{"formula": "cubic SiC (3C, F-43m) doped with 7.6×10²⁰ cm⁻³ Sn (1.56% of the C sites)", "case": "periodically repeated neutral dopants, lattice constants fixed at the undoped r2SCAN values, no SOC", "xc": "HSE06 on r2SCAN geometries", "remark": "not checked against measurements", "calculated mean energy of the lowest Sn p level in the gap (above the valence band edge) [eV]": 0.540, "calculated bottom of the lowest Sn p level in the gap (above the valence band edge) [eV]": 0.52, "calculated top of the lowest Sn p level in the gap (above the valence band edge) [eV]": 0.55, "filling of the lowest Sn p level in the gap [%]": 100, "share on Sn of the lowest Sn p level in the gap [%]": 37}